Calculated properties

Task: estimate the PBEsol result for Ca3Al4Zn2 (space group P-62m, no. 189).
Answer: bulk modulus B0 54 GPa